r²SCAN run on Mo₇TaN₁₂ in Cm, #8 finished: heat of formation = -0.6 eV per atom
HSEsol run on In₇Au₈TlSe₁₆ in P4̄, #81 finished: magnetic moment per atom = 0.0 Bohr magnetons per atom
r²SCAN run on RhCoTlO₄ in P2₁/m, #11 finished: atomic volume = 14 Å3/atom
r²SCAN run on Ba8Zr3Ta4O24 in Cmmm finished: theoretical density = 7.16 g cm⁻³, decomposition energy (negative if stable) = 17 meV atom⁻¹, E_coh per atom = 6.83 eV per atom
r²SCAN run on Ru₁₀Ta₁₉Sr in P4/mmm, #123 finished: heat of formation = -0.3 eV per atom
r2SCAN+rVV10 run on elpasolite InNaCs₂Cl₆ finished: atomic volume = 29 Å3/atom
HSE run on Al₈Mg₄Bi₂Te₁₃ in I4̄, #82 finished: calculated VBM–CBM gap = 2.5 eV
r²SCAN run on MnOs₂Si in Fm3̄m, #225 finished: theoretical density = 14.90 g cm⁻³, decomposition energy (negative if stable) = -79 meV atom⁻¹, E_coh per atom = 6.36 eV per atom, electronic density of states at the Fermi level N(EF) = 0.45 per eV per atom
r²SCAN run on AlW₂ in P4/nmm, #129 finished: atomic volume = 16 Å3/atom
r²SCAN run on PdRh₂Mg₅ in Immm, #71 finished: theoretical density = 5.58 g cm⁻³, decomposition energy (negative if stable) = 32 meV atom⁻¹, E_coh per atom = 3.41 eV per atom, electronic density of states at the Fermi level N(EF) = 0.27 per eV per atom
r²SCAN run on NiZn₄S₅ in I4̄, #82, (210) slab (remark: on (210), next to Ni and S) finished: dissociative adsorption barrier of gas-phase H₂ (r2SCAN) = 1.16 eV, DFT-r2SCAN reaction barrier for H₂ dissociation from the adsorbed molecular precursor = 1.22 eV, ETS(H₂ dissociation, r²SCAN) = 1.16 eV, final-state energy for H₂ dissociation onto adjacent sites (r2SCAN) = 0.85 eV
r²SCAN run on Sc₂NCl in P6₃/mmc, #194 finished: atomic volume = 15 Å3/atom